MgCdZn2S4 in I-4, V_Cd× defect; r2SCAN+rVV10; change of the net moment by a vacancy: 0.00 μB
Mn5Co3 in Cmmm; DFT (r2SCAN); largest atomic moment: 3.42 μB; magnetisation: 1.66 T; size of the spin polarisation at Fermi level: 88 %